Simulation summary

Task: estimate the AM05 result for the (0001) surface plane of beta-silicon nitride in P63/m, hexagonal (7.3 Å film).
Answer: ionization potential 5.65 eV